First-principles data

[DD-PBE0 on HSE06 geometries] magnesia (MgO), Li_Mg–N_O complex, charge +3, spin 1/2, about Cs symmetry, nucleus: Mg with 6 O at 1.97 to 2.15 Å and 1 N at 2.46 Å, 2.46 Å from the atom with the most spin: magnesium-25 quadrupole coupling constant eQV_zz/h = 2.64 MHz, net spin within the atom's Voronoi cell = 0.003 electrons
[DFT-HSE06] monoclinic zirconium dioxide, Mg_Zr–Ta_Zr complex, charge -2, spin 1/2, about C1 symmetry, nucleus: Mg with 6 O at 2.04 to 2.28 Å, part of the defect, 3.17 Å from the atom with the most spin: magnesium-25 quadrupole coupling constant eQV_zz/h = 3.59 MHz, electric field gradient asymmetry parameter = 0.28, net spin within the atom's Voronoi cell = 0.001 electrons
[r2SCAN on HSE06 geometries] C (Fd-3m), Mg on C's site next to Si on C's site, charge +1, spin 1/2, about Cs symmetry, nucleus: Mg with 9 C at 1.82 to 2.12 Å and 1 Si at 2.23 Å, part of the defect, 1.85 Å from the atom with the most spin (remark: probably depends on the cell's size): magnesium-25 quadrupole coupling constant eQV_zz/h = -8.46 MHz, net spin within the atom's Voronoi cell = 0.018 electrons
[r2SCAN on HSE06 geometries] wurtzite AlN (P63mc), Mg on Al's site next to a vacancy of N, charge -1, spin 1/2, about Cs symmetry, nucleus: Mg with 3 N at 2.03 to 2.07 Å, part of the defect, 3.0 Å from the atom with the most spin: magnesium-25 quadrupole coupling constant eQV_zz/h = 9.97 MHz, net spin within the atom's Voronoi cell = 0.056 electrons
[DD-PBE0 on HSE06 geometries] α-Al2O3 (R-3c), Mg on Al's site next to Y on Al's site, charge +1, spin 1, about C1 symmetry, nucleus: Mg with 5 O at 1.88 to 2.41 Å, part of the defect, 2.51 Å from the atom with the most spin: magnesium-25 quadrupole coupling constant eQV_zz/h = 16.2 MHz, net spin within the atom's Voronoi cell = -0.002 electrons
[DFT-HSE06] wurtzite GaN (P63mc), Mg on Ga's site next to Mn on Ga's site, charge +1, spin 1, about Cs symmetry, nucleus: Mg with 4 N at 2.02 to 2.14 Å, part of the defect, 3.19 Å from the atom with the most spin: magnesium-25 quadrupole coupling constant eQV_zz/h = 9.95 MHz, electric field gradient asymmetry parameter = 0.27, net spin within the atom's Voronoi cell = 0.004 electrons, site-projected net spin of s character (PAW sphere) = 0.001 electrons, p-projected spin magnetization within the atom's PAW sphere = 0.001 electrons
[r2SCAN on HSE06 geometries] cubic indium(III) oxide, Ga_In–Mg_In complex, charge 0, spin 1/2, on the In site with 6 O at a mean 2.18 Å and the In site with 6 O at a mean 2.19 Å, about C1 symmetry, nucleus: Mg with 6 O at 2.09 to 2.19 Å, part of the defect, 2.15 Å from the atom with the most spin (remark: a lower, rearranged state exists): magnesium-25 quadrupole coupling constant eQV_zz/h = -4.15 MHz, net spin within the atom's Voronoi cell = -0.007 electrons
[r2SCAN on HSE06 geometries] h-boron nitride (P6_3/mmc), Mg_B–O_N complex, at the measured lattice, charge +1, spin 1/2, about Cs symmetry, nucleus: Mg with 1 O at 1.95 Å and 3 N at 1.95 to 2.12 Å, part of the defect, 1.95 Å from the atom with the most spin: magnesium-25 quadrupole coupling constant eQV_zz/h = -11.3 MHz, net spin within the atom's Voronoi cell = 0.000 electrons
[PBEsol on HSE06 geometries] 4H-SiC (P63mc), Mg on Si's site next to O on C's site, 4H polytype, charge -1, spin 1/2, on the hexagonal site of C and the quasi-cubic site of Si, about Cs symmetry, nucleus: Mg with 1 O at 2.05 Å and 3 C at 2.07 to 2.10 Å, part of the defect, 3.42 Å from the atom with the most spin: magnesium-25 quadrupole coupling constant eQV_zz/h = 13.0 MHz, net spin within the atom's Voronoi cell = 0.004 electrons
[DFT-HSE06] HfO2 (Pca21), Mg on Hf's site next to interstitial H, charge 0, spin 1/2, about C1 symmetry, nucleus: Mg with 7 O at 2.05 to 2.41 Å and 1 H at 2.16 Å, part of the defect, 2.1 Å from the atom with the most spin (remark: this charge is never the stable one; the electron may be partly the host's own): magnesium-25 quadrupole coupling constant eQV_zz/h = 7.19 MHz, electric field gradient asymmetry parameter = 0.40, net spin within the atom's Voronoi cell = -0.005 electrons, site-projected net spin of s character (PAW sphere) = -0.001 electrons, p-projected spin magnetization within the atom's PAW sphere = -0.001 electrons, integrated d spin density inside the atomic PAW sphere = -0.001 electrons